DFT results

When a freestanding HfO$_{2}$ membrane with ($\bar{1}$11) faces and 6 cation layers, derived from the monoclinic P21/c polymorph (bare, doped with 2 In for Hf and 1 O vacancy per 44 Å² cell, dopants in the second cation layer) is calculated with LDA on r²SCAN+rVV10 geometries (remark: not checked against measurements), the solution energy (taking up bixbyite In2O3 and giving off monoclinic HfO2) is 0.991 eV per In and the dopant-induced shift in the vacuum-level step ΔE$_{vac}$ (dopant side minus far side) is 0.06 eV.